Calculated properties

Formula; Symmetry; Case; Functional; Energy of a vacancy of O in a face [eV]
SnTi2O6; P42/mnm; element: O; r2SCAN meta-GGA; 2.90
pseudobrookite-type TiSc2O5; -; element: O; r2SCAN meta-GGA; 6.12
MnCa4O5; I4/m; -; r2SCAN+U; 6.12
ThSiO4; P21/c; -; r2SCAN meta-GGA; 5.82
tetragonal NaTaO3; P4/mbm; -; r2SCAN meta-GGA; 5.66
W2CuLi2O8; P-1; -; r2SCAN+U; 3.58
MoO3; Ama2; -; r2SCAN+U; 2.56
V2O3; C2/c; -; r2SCAN+U; 5.19